First-principles data

formula & symmetry & system & functional & ionization potential [eV] \\
\hline
RbHgBr3 (rubidium mercury bromide) & C2/m & (001) surface plane, 15.3 Å thin film & PBEsol & 6.3 \\